Task: estimate the r2SCAN+U+rVV10 result for Ti<sub>2</sub>MnO<sub>4</sub> (space group No. 88) (remark: the magnetic order is undecided).
Answer: site magnetic moment (max.) 4.04 μ_B, magnetic polarization J 0.43 T and energy gain of the FM state over the most stable alternative spin configuration -21 meV per magnetic atom

Q: What does r2SCAN give for Zn<sub>15</sub>ScGe<sub>16</sub>P<sub>32</sub> (space group No. 82) (remark: the magnetic order is undecided)?
A: The site magnetic moment (max.) is 0.24 μ_B and the magnetic polarization J is 0.01 T.

Task: estimate the HSE06+D3 result for W<sub>17</sub>CrSe<sub>36</sub> (space group No. 187) (remark: the magnetic order is undecided).
Answer: site magnetic moment (max.) 2.16 μ_B and magnetic polarization J 0.00 T

Q: What does r2SCAN give for melilite-type CoBa<sub>2</sub>Si<sub>2</sub>O<sub>7</sub>?
A: The site magnetic moment (max.) is 2.48 μ_B, the magnetic polarization J is 0.00 T and the energy gain of the FM state over the most stable alternative spin configuration is -6 meV per magnetic atom.

Q: What does r2SCANh give for Sr16Y7Bi8SiO48 (space group P1) (remark: the magnetic order is undecided)?
A: The site magnetic moment (max.) is 0.17 μ_B and the magnetic polarization J is 0.01 T.

Task: estimate the r2SCAN+U result for VLiSi<sub>2</sub>O<sub>6</sub> pyroxene.
Answer: site magnetic moment (max.) 1.50 μ_B, magnetic polarization J 0.00 T and energy gain of the FM state over the most stable alternative spin configuration -16 meV per magnetic atom

Task: estimate the r2SCAN result for Ru<sub>2</sub>Ba<sub>3</sub>O<sub>9</sub> (space group No. 166).
Answer: site magnetic moment (max.) 0.88 μ_B, magnetic polarization J 0.00 T and absolute DOS spin polarization at E<sub>F</sub> 0.00 %

Task: estimate the r2SCAN+U result for WRb<sub>2</sub>F<sub>6</sub> (space group No. 139) (remark: the magnetic order is undecided).
Answer: site magnetic moment (max.) 0.92 μ_B, magnetic polarization J 0.14 T and energy gain of the FM state over the most stable alternative spin configuration 0.0 meV per magnetic atom

Q: What does r2SCAN give for Ni<sub>13</sub>Fe<sub>3</sub> (space group No. 123)?
A: The site magnetic moment (max.) is 3.18 μ_B, the magnetic polarization J is 1.25 T, the absolute DOS spin polarization at E<sub>F</sub> is 63 % and the energy gain of the FM state over the most stable alternative spin configuration is 17 meV per magnetic atom.

Q: What does r2SCAN give for Nb4FeP (space group P4/mcc)?
A: The site magnetic moment (max.) is 1.83 μ_B, the magnetic polarization J is 0.16 T, the absolute DOS spin polarization at E<sub>F</sub> is 1 % and the energy gain of the FM state over the most stable alternative spin configuration is 17 meV per magnetic atom.

Task: estimate the r2SCAN+rVV10 result for Ba2RhZn (space group P63/mmc) (remark: the magnetic order is undecided).
Answer: site magnetic moment (max.) 0.04 μ_B, magnetic polarization J 0.05 T and absolute DOS spin polarization at E<sub>F</sub> 12 %

Task: estimate the r2SCAN result for V<sub>2</sub>TiN (space group No. 129).
Answer: site magnetic moment (max.) 0.92 μ_B, magnetic polarization J 0.00 T, absolute DOS spin polarization at E<sub>F</sub> 0.00 % and energy gain of the FM state over the most stable alternative spin configuration -34 meV per magnetic atom

Q: What does r2SCAN+rVV10 give for VSi7As8S8 (space group P1) (remark: the magnetic order is undecided)?
A: The site magnetic moment (max.) is 1.00 μ_B, the magnetic polarization J is 0.02 T and the energy gain of the FM state over the most stable alternative spin configuration is -2 meV per magnetic atom.

Task: estimate the r2SCAN result for V<sub>2</sub>CN (space group No. 166).
Answer: site magnetic moment (max.) 0.51 μ_B, magnetic polarization J 0.00 T, absolute DOS spin polarization at E<sub>F</sub> 0.00 % and energy gain of the FM state over the most stable alternative spin configuration -6 meV per magnetic atom

Q: What does r2SCAN give for Bi<sub>3</sub>Hg<sub>3</sub>Pu<sub>2</sub> (space group No. 47)?
A: The site magnetic moment (max.) is 5.33 μ_B, the magnetic polarization J is 0.00 T, the absolute DOS spin polarization at E<sub>F</sub> is 0.00 % and the energy gain of the FM state over the most stable alternative spin configuration is -61 meV per magnetic atom.

Q: What does r2SCAN give for Fe<sub>2</sub>Ba<sub>3</sub>O<sub>6</sub> (space group No. 14)?
A: The site magnetic moment (max.) is 3.51 μ_B, the magnetic polarization J is 0.00 T and the energy gain of the FM state over the most stable alternative spin configuration is -162 meV per magnetic atom.

Q: What does r2SCAN+rVV10 give for TiHf<sub>2</sub>Se<sub>4</sub> (space group No. 12)?
A: The site magnetic moment (max.) is 1.08 μ_B, the magnetic polarization J is 0.00 T, the absolute DOS spin polarization at E<sub>F</sub> is 0.00 % and the energy gain of the FM state over the most stable alternative spin configuration is -15.1 meV per magnetic atom.

Q: What does r2SCAN give for Ce<sub>3</sub>P<sub>2</sub>Te (space group No. 164) (remark: the magnetic order is undecided)?
A: The site magnetic moment (max.) is 1.00 μ_B, the magnetic polarization J is 0.00 T and the absolute DOS spin polarization at E<sub>F</sub> is 0.00 %.

Task: estimate the r2SCAN result for CoLaSb<sub>2</sub> (space group No. 129).
Answer: site magnetic moment (max.) 1.46 μ_B, magnetic polarization J 0.00 T, absolute DOS spin polarization at E<sub>F</sub> 0.00 % and energy gain of the FM state over the most stable alternative spin configuration -23 meV per magnetic atom

Task: estimate the r2SCAN+U result for Fe<sub>4</sub>SmLa<sub>3</sub>O<sub>12</sub> (space group No. 6) (remark: 4f moments left out).
Answer: site magnetic moment (max.) 3.93 μ_B, magnetic polarization J 0.00 T and energy gain of the FM state over the most stable alternative spin configuration -233 meV per magnetic atom

Q: What does r2SCAN give for GaY (space group No. 63)?
A: The site magnetic moment (max.) is 0.10 μ_B, the magnetic polarization J is 0.06 T, the absolute DOS spin polarization at E<sub>F</sub> is 42 % and the energy gain of the FM state over the most stable alternative spin configuration is 11.2 meV per magnetic atom.

Q: What does r2SCAN give for Zr3Ti2Ga3 (space group P63/mcm) (remark: the magnetic order is undecided)?
A: The site magnetic moment (max.) is 0.59 μ_B, the magnetic polarization J is 0.14 T, the absolute DOS spin polarization at E<sub>F</sub> is 46 % and the energy gain of the FM state over the most stable alternative spin configuration is 1 meV per magnetic atom.

Q: What does r2SCAN give for Be<sub>8</sub>NbMg<sub>7</sub>Si<sub>16</sub>P<sub>32</sub> (space group No. 82) (remark: the magnetic order is undecided)?
A: The site magnetic moment (max.) is 0.58 μ_B, the magnetic polarization J is 0.01 T and the energy gain of the FM state over the most stable alternative spin configuration is 0.0 meV per magnetic atom.

Q: What does r2SCANh give for Sn<sub>3</sub>FeCd<sub>4</sub>Ag<sub>8</sub>Se<sub>12</sub>S<sub>4</sub> (space group No. 8)?
A: The site magnetic moment (max.) is 3.63 μ_B and the magnetic polarization J is 0.06 T.

Task: estimate the r2SCAN+rVV10 result for Fe2Ga2S5 (space group P-3m1).
Answer: site magnetic moment (max.) 3.35 μ_B and magnetic polarization J 0.00 T

Task: estimate the r2SCAN result for TbMnO3 (space group Pnma) (remark: 4f moments left out).
Answer: site magnetic moment (max.) 3.23 μ_B, magnetic polarization J 0.00 T and energy gain of the FM state over the most stable alternative spin configuration -6 meV per magnetic atom

Q: What does r2SCAN+rVV10 give for FeBiO (space group No. 13)?
A: The site magnetic moment (max.) is 3.30 μ_B, the magnetic polarization J is 0.00 T, the absolute DOS spin polarization at E<sub>F</sub> is 0.00 % and the energy gain of the FM state over the most stable alternative spin configuration is -64 meV per magnetic atom.

Q: What does r2SCAN give for FeLaSi<sub>2</sub> (space group No. 63)?
A: The site magnetic moment (max.) is 2.28 μ_B, the magnetic polarization J is 0.00 T, the absolute DOS spin polarization at E<sub>F</sub> is 0.00 % and the energy gain of the FM state over the most stable alternative spin configuration is -22 meV per magnetic atom.

Q: What does HSE06 give for Ru<sub>8</sub>Al<sub>7</sub>MnO<sub>32</sub> (space group No. 2) (remark: the magnetic order is undecided)?
A: The site magnetic moment (max.) is 2.57 μ_B and the magnetic polarization J is 0.10 T.

Q: What does r2SCAN give for Zr31VN32 (space group Pm-3m)?
A: The site magnetic moment (max.) is 1.83 μ_B, the magnetic polarization J is 0.00 T, the absolute DOS spin polarization at E<sub>F</sub> is 0.00 % and the energy gain of the FM state over the most stable alternative spin configuration is -24 meV per magnetic atom.

Q: What does r2SCAN give for MoCo (space group R-3m) (remark: the magnetic order is undecided)?
A: The site magnetic moment (max.) is 1.95 μ_B, the magnetic polarization J is 0.52 T, the absolute DOS spin polarization at E<sub>F</sub> is 4 % and the energy gain of the FM state over the most stable alternative spin configuration is -6 meV per magnetic atom.

Q: What does r2SCAN+rVV10 give for MoSn<sub>11</sub>Pb<sub>4</sub>Te<sub>16</sub> (space group No. 139) (remark: the magnetic order is undecided)?
A: The site magnetic moment (max.) is 2.85 μ_B, the magnetic polarization J is 0.05 T, the absolute DOS spin polarization at E<sub>F</sub> is 90 % and the energy gain of the FM state over the most stable alternative spin configuration is 4 meV per magnetic atom.